Computed values

CuGaOSe in R3m
functional: WC
wavenumber of the lowest-lying optical phonon at the Brillouin zone centre (negative if imaginary): -54.98 cm^-1

copper zinc gallium selenide CuZn$_{2}$GaSe$_{4}$ in R3m, +1% (0001) biaxial strain
functional: LDA
density of states within about 0.2 eV of the Fermi energy: 0.201 states/eV per atom
strain energy per atom: 1.792 meV per atom
mean in-plane stress (negative in compression): 1.289 GPa

iridium platinum germanide IrPtGe$_{2}$ in Pmn2$_{1}$, under 3 GPa pressure
functional: r2SCAN
computed band-gap energy: 0.00 eV

rutile TiO$_{2}$ in P4$_{2}$/mnm
functional: Buckingham (force field)
ΔE (vs. Pnma phase): -344.0 meV per atom

intermetallic Ti$_{3}$Cu$_{2}$Ag in Pmmn
functional: MACE-MPA-0 (machine-learned potential)
wavenumber of the lowest-lying optical phonon at the Brillouin zone centre (negative if imaginary): 82.09 cm^-1

PbSiCSn in P3m1
functional: optB88-vdW
remark: doubtful: it includes the strain energy of another functional's geometry
formation energy: 0.48 eV/atom

gallium aluminum arsenide GaAl$_{2}$As$_{3}$ in P3m1
functional: PBEsol
atomic volume: 22.8 Å³ per atom

yttrium scandium indium nitride YScIn$_{2}$N$_{4}$ in Cm, +2% (100) biaxial strain
functional: PET-MAD-S 1.6 (machine-learned potential)
strain energy per atom: 11.96 meV per atom
mean in-plane stress (negative in compression): 7.215 GPa

hexagonal Na3Bi in P63/mmc
functional: PBEsol
remark: without LO-TO splitting
highest Γ-point phonon frequency: 185 cm^-1

MgZnO2 in P3m1, P3m1 order with 33% unlike pairs
functional: LDA
formation energy: -2.36 eV/atom

intermetallic VCo$_{2}$ in P$\bar{3}$m1, same cell size and shape as VCr$_{2}$
functional: RPBE
total magnetic moment per atom: 0.74 μB/atom

ordered NiGe$_{0.5}$Si$_{0.5}$ in Pmc2$_{1}$, +2.4% (001) biaxial strain
functional: rev-vdW-DF2
density of states within about 0.2 eV of the Fermi energy: 0.343 states/eV per atom
strain energy per atom: 8.223 meV per atom
mean in-plane stress (negative in compression): 4.545 GPa

Ge3SiO8 in C2/m
functional: rev-vdW-DF2
average electron effective mass: 0.28 m_e

ZrSe2 in P-3m1
functional: LDA
wavenumber of the lowest-lying optical phonon at the Brillouin zone centre (negative if imaginary): 119.4 cm^-1

Sn$_{2}$GeSiO$_{8}$ in Pmmm
functional: LDA
remark: doubtful: it includes the strain energy of another functional's geometry
formation energy: -2.03 eV/atom

hafnium cobalt nickel silicide HfCoNiSi$_{2}$ in I$\bar{4}$m2, under uniaxial strain of +3% in the [001] direction
functional: PBE
unit-cell edge length a: 3.694 Å
lattice parameter c: 9.987 Å
ρ$_{calc}$: 8.586 g cm⁻³
mean nearest-neighbor separation: 2.390 Å
shortest Co–neighbor distance in the first coordination shell: 2.272 Å
distance from Co to its farthest first-shell neighbor: 2.272 Å

Fe4VC2P in I4/mcm
functional: PBE
atomic volume: 9.4 Å³ per atom

HfSe2 in Fm-3m
functional: LDA
density of states within about 0.2 eV of the Fermi energy: 0.307 states/eV per atom
average Fermi velocity: 5.674 10⁵ m/s
ΔE (vs. P21/c phase): 266.0 meV per atom

lead titanium tin oxide Pb$_{3}$Ti$_{2}$SnO$_{9}$ in P4/mmm, under 3 GPa pressure
functional: revTPSS
computed minimum direct band gap: 1.778 eV

GeSi$_{2}$N$_{4}$ in Pm, [010] axis strained by +1.5%, remaining dimensions unchanged
functional: PBE
σ (uniaxial, tension positive): 6.812 GPa

antiperovskite Ti$_{3}$AlN
functional: HSE06
computed band-gap energy: 0.00 eV

SnSi$_{7}$C$_{4}$Ge$_{4}$ in P3m1
functional: PBEsol
atomic volume: 15.3 Å³ per atom

ordered Mg$_{0.75}$Zn$_{0.25}$O in Pm$\bar{3}$m, under uniaxial strain of +1.2% in the [111] direction
functional: PBEsol
strain energy per atom: 1.198 meV per atom
σ (uniaxial, tension positive): 3.680 GPa

PbCdSTe in R3m
functional: PBE
computed minimum direct band gap: 0.907 eV

chromium fluoride CrF$_{3}$ in R$\bar{3}$c, ferromagnetic (10$\bar{1}$0) sheets with alternating magnetization
functional: PBEsol
total magnetic moment per atom: 0.00 μB/atom

hafnium titanium osmium arsenide HfTiOs$_{2}$As$_{2}$ in Amm2, +1% (100) biaxial strain
functional: PET-OMat-S (machine-learned potential)
atomic volume: 16.0 Å³ per atom

ordered Sn$_{1.5}$Ge$_{1.5}$N$_{4}$ in Pm, -1.5% (001) biaxial strain
functional: PET-OMat-S (machine-learned potential)
strain energy per atom: 3.399 meV per atom
mean in-plane stress (negative in compression): -2.517 GPa

ordered Bi$_{2}$S$_{1.5}$Te$_{1.5}$ in C2/m
functional: r2SCAN+D3(BJ)
average distance from the Bi site to its first coordination shell: 2.929 Å

K$_{4}$Cd$_{2}$CS$_{2}$ in P4/mmm, under 0.5 GPa pressure
functional: revPBE
computed band-gap energy: 0.00 eV

Cd$_{3}$PSb in P3m1, under 2 GPa pressure
functional: revPBE+D3(BJ)
density of states within about 0.2 eV of the Fermi energy: 0.257 states/eV per atom

AlBN$_{2}$ in P$\bar{6}$m2
functional: SevenNet-l3i5 (machine-learned potential)
remark: doubtful: it includes the strain energy of another functional's geometry
formation energy: -0.43 eV/atom

ordered Si$_{0.5}$Sn$_{0.5}$ in P3m1, -0.5% (0001) biaxial strain
functional: PBE
unit-cell edge length a: 4.264 Å
lattice parameter c: 14.03 Å
ρ$_{calc}$: 4.412 g cm⁻³
mean nearest-neighbor separation: 2.551 Å
shortest Sn–neighbor distance in the first coordination shell: 2.616 Å
distance from Sn to its farthest first-shell neighbor: 2.878 Å